Computed values

Bi1 Ge1 La1 N2 O2 [P3m1] by HSE06 => calculated E_gap 2.01 eV
Cl2 Ni1 O2 Sr2 [I4/mmm], (110)-layered antiferromagnetic order by PBEsol => calculated E_gap 0.00 eV
Cr-Ni-Ag compound Cr2NiAg [P4/mmm], lattice fixed to that of Cr2NiCu by PBEsol => calculated E_gap 0.00 eV
Cd3Pb5O8 (cadmium lead oxide) [Cm] by r²SCAN => calculated E_gap 1.76 eV